First-principles data

Task: estimate the detailed balance with unit sticking on r2SCAN+rVV10//rev-vdW-DF2 result for CH3CH2CH3 adsorbed on Ru(10-11) (remark: the same calculation in rev-vdW-DF2 missed its lab check on binding energies).
Answer: log10(k_des/s⁻¹) at 200 °C 9.1, log10(k_des/s⁻¹) at 300 °C 10.1 and log10(k_des/s⁻¹) at 400 °C 10.8

Task: estimate the detailed balance with unit sticking on optB88-vdW//rev-vdW-DF2 result for Al(iPr-amd)(CH3)2 adsorbed on Cu(111) (iPr-amd: N,N'-diisopropylacetamidinate) (remark: the same calculation in rev-vdW-DF2 missed its lab check on binding energies).
Answer: log10(k_des/s⁻¹) at 200 °C 6.4, log10(k_des/s⁻¹) at 300 °C 8.5 and log10(k_des/s⁻¹) at 400 °C 9.9